Fe3GaAl2 (Pmmm)
functional: r²SCAN
worst-axis ρ0λ: 31.6 ×10⁻¹⁶ Ω m²

SrCa2YPt (P4/mmm)
functional: r²SCAN
worst-axis ρ0λ: 41.0 ×10⁻¹⁶ Ω m²

Na2CrV2Se6 (C2/m)
functional: r²SCAN
worst-axis ρ0λ: 436 ×10⁻¹⁶ Ω m²
current spin polarisation P: 88 %

Sr2Rh3Sb2 (C2/m)
functional: r²SCAN
worst-axis ρ0λ: 110 ×10⁻¹⁶ Ω m²